Calculated properties

When benzaldehyde adsorbed on β-Si3N4(0001) with 6.0 NH2 and 6.0 NH per nm² (coverage 0.67 per nm², intact) is calculated with RPBE-D3//r2SCAN+rVV10 (remark: not checked against measurements), the adsorption energy, defined as E(adsorbate/surface) − E(surface) − E(free adsorbate) is -0.55 eV.
We ran rev-vdW-DF2 on 1,3-CHD/Ru(0001) (chd: 1,3-cyclohexadiene) (remark: this method missed its lab check) and found that its energy of adsorption (negative = exothermic) is -2.48 eV and its formation energy (reference species: CH4(g), H2(g)) is 4.07 eV.
When HCl adsorbed on 4H-SiC(0001), with one H on each top Si atom (coverage 1.02 per nm², intact) is calculated with CCSD(T)-corrected RPA+rSE//r2SCAN+rVV10 (remark: not checked against measurements), the adsorption energy, defined as E(adsorbate/surface) − E(surface) − E(free adsorbate) is -0.10 eV.
We ran r2SCAN+rVV10 on BuPO3H2 adsorbed on amorphous SiO2 with 2.1 OSiMe3 and 2.1 OH per nm² (undissociated, 0.69 molecules/nm²) (remark: not checked against measurements; one small patch, and a learned potential made the glass; the surface is metastable, as it has a lower form) and found that its adsorption energy, defined as E(adsorbate/surface) − E(surface) − E(free adsorbate) is -1.48 eV.
We ran RPA@PBEsol//r2SCAN+rVV10 on RuO4 adsorbed on fluorinated monoclinic HfO2(001) with 7.6 bridging F per nm² (undissociated, 0.95 molecules/nm²) (remark: not checked against measurements; one of several forms of this termination; the surface is metastable, as it has a lower form) and found that its adsorption energy, defined as E(adsorbate/surface) − E(surface) − E(free adsorbate) is -0.64 eV.
We ran r2SCAN+rVV10//rev-vdW-DF2 on CH3CH(CH3)NCCH2 on Al/Ni-terminated NiAl(110) (remark: the same calculation in rev-vdW-DF2 missed its lab check) and found that its energy of adsorption (negative = exothermic) is -2.13 eV and its formation energy w.r.t. CH4(g) + NH3(g) + H2(g) is 4.77 eV.
When HCOOH adsorbed on Rh(111) precovered with 3.0 CH2CHCH2 per nm² (1.01 nm² cell) is calculated with r2SCAN+rVV10//rev-vdW-DF2 (remark: the same calculation in rev-vdW-DF2 missed its lab check on clean surfaces; the slab's lower magnetic state isn't used), the energy of adsorption (negative = exothermic) is -0.74 eV.
When C2H2(ads) on nitrogen-terminated ε-TaN(10-11) is calculated with optB88-vdW//rev-vdW-DF2 (remark: the same calculation in rev-vdW-DF2 missed its lab check), the energy of adsorption (negative = exothermic) is -3.60 eV and the formation energy (reference species: CH4(g), H2(g)) is 0.83 eV.
When NH2/Si(100)-p(2×2), clean surface with buckled dimers (undissociated, 0.85 molecules/nm²) is calculated with RPBE-D3//r2SCAN+rVV10 (remark: the same calculation in r2SCAN+rVV10 missed its lab check), the adsorption energy, defined as E(adsorbate/surface) − E(surface) − E(free adsorbate) is -3.36 eV.
We ran HSE06-D3//r2SCAN+rVV10 on SiHCl3 on (2×1) Si0.5Ge0.5(100) with the dimer dangling bonds saturated by chlorine, one Cl per dimer atom (undissociated, 0.82 molecules/nm²) (remark: not checked against measurements; one random arrangement of the alloy) and found that its adsorption energy, defined as E(adsorbate/surface) − E(surface) − E(free adsorbate) is -0.36 eV.
We ran r2SCAN+rVV10 on NH2 adsorbed on Ge(100)-(2×1), with one Cl on each dimer atom (coverage 0.78 per nm², intact) (remark: not checked against measurements; at best metastable, as a reacted form is lower in r2SCAN+rVV10; a bond of the surface opens) and found that its adsorption energy, defined as E(adsorbate/surface) − E(surface) − E(free adsorbate) is -1.62 eV.
When H2O on the bare Cu2O(111) surface (undissociated, 0.81 molecules/nm²) is calculated with rev-vdW-DF2//r2SCAN+rVV10, the adsorption energy, defined as E(adsorbate/surface) − E(surface) − E(free adsorbate) is -0.91 eV.
We ran rev-vdW-DF2 on CH3CH(CH3)CH3 adsorbed on Ru/Si-terminated CsCl-type RuSi(110) (remark: this method missed its lab check) and found that its energy of adsorption (negative = exothermic) is -0.50 eV and its formation energy (reference species: CH4(g), H2(g)) is 1.40 eV.
We ran RPBE//rev-vdW-DF2 on CH2CCHCCH adsorbed on Mo(321) (remark: the same calculation in rev-vdW-DF2 missed its lab check) and found that its energy of adsorption (negative = exothermic) is -4.48 eV and its formation energy (reference species: CH4(g), H2(g)) is 5.17 eV.
When CH3CHCHC(CH3)O adsorbed on Al-terminated θ-CuAl2(001) is calculated with RPBE//rev-vdW-DF2 (remark: the same calculation in rev-vdW-DF2 missed its lab check), the energy of adsorption (negative = exothermic) is -1.19 eV and the formation energy w.r.t. CH4(g) + H2O(g) + H2(g) is 4.78 eV.
When atomic Cl coadsorbed with a pre-existing Si adlayer (14.5 atoms nm⁻²) on Si-terminated tetragonal WSi2(112) (periodic surface cell of 1.24 square nanometres) is calculated with r2SCAN+rVV10//rev-vdW-DF2 (remark: the same calculation in rev-vdW-DF2 missed its lab check on clean surfaces; the surface itself rearranges; the search may have missed a lower arrangement of the layer), the energy of adsorption (negative = exothermic) is -3.91 eV and the ΔΔE_ads vs. clean surface (positive = weaker binding) is 0.02 eV.
When CH3Cl adsorbed on Al-terminated Al3Ta(110) is calculated with optB88-vdW//rev-vdW-DF2 (remark: the same calculation in rev-vdW-DF2 missed its lab check), the energy of adsorption (negative = exothermic) is -0.38 eV and the formation energy w.r.t. CH4(g) + HCl(g) + H2(g) is 0.44 eV.
When MeOH adsorbed on a free monolayer of WSe2 (undissociated, 0.66 molecules/nm²) is calculated with r2SCAN+rVV10 (remark: not checked against measurements), the adsorption energy, defined as E(adsorbate/surface) − E(surface) − E(free adsorbate) is -0.23 eV.
When Zr(NEtMe)4 adsorbed on amorphous InGaZnO4 with 6.9 OH per nm² (coverage 0.43 per nm², intact) is calculated with rev-vdW-DF2//r2SCAN+rVV10 (remark: not checked against measurements; one small patch, and a learned potential made the glass; the surface is metastable, as it has a lower form; at best metastable, as a reacted form is lower in r2SCAN+rVV10), the adsorption energy, defined as E(adsorbate/surface) − E(surface) − E(free adsorbate) is -1.83 eV.
We ran vdW-DF2 on SiCl4 on the bare RuAl(110) surface (undissociated, 1.00 molecules/nm²) (remark: the same calculation in r2SCAN+rVV10 missed its lab check; at best metastable, as a reacted form is lower in r2SCAN+rVV10) and found that its adsorption energy, defined as E(adsorbate/surface) − E(surface) − E(free adsorbate) is -0.45 eV.
We ran vdW-DF2 on Si2H6 on the bare TiN(100) surface (undissociated, 0.86 molecules/nm²) (remark: the same calculation in r2SCAN+rVV10 missed its lab check) and found that its adsorption energy, defined as E(adsorbate/surface) − E(surface) − E(free adsorbate) is -0.29 eV.
When atomic Cl adsorbed on Al/Sc-terminated Al3Sc(111) precovered with 13.8 Al per nm² (periodic surface cell of 1.16 square nanometres) is calculated with r2SCAN+rVV10//rev-vdW-DF2 (remark: the same calculation in rev-vdW-DF2 missed its lab check on clean surfaces), the energy of adsorption (negative = exothermic) is -3.68 eV and the ΔΔE_ads vs. clean surface (positive = weaker binding) is 0.39 eV.
We ran RPBE//rev-vdW-DF2 on Ir(C5H7O2)3 adsorbed on Si-modified Ir(111) (15.5 Si adatoms per nm²) (1.61 nm² cell, acac: acetylacetonate) (remark: the same calculation in rev-vdW-DF2 missed its lab check on clean surfaces) and found that its energy of adsorption (negative = exothermic) is 0.25 eV.
We ran r2SCAN+rVV10 on SiMe3Cl adsorbed on fluorinated α-Al2O3(0001), with 15.3 bridging F per nm² (undissociated, 0.73 molecules/nm²) (remark: not checked against measurements) and found that its adsorption energy, defined as E(adsorbate/surface) − E(surface) − E(free adsorbate) is -0.32 eV.